Computed values

Crystal; Space group; Case; Method; Result
LuNiSn2; No. 12; spin polarization neglected; r2SCAN; calculated band gap 0.00 eV
CuPd6Te; No. 12; -; r2SCAN; volume 15.4 Å³/atom